[r2SCAN meta-GGA] hexagonal YCo5 (P6/mmm, #191): Co–Co nearest-neighbor distance = 2.41 Å, nearest-neighbour Y–Co distance = 2.86 Å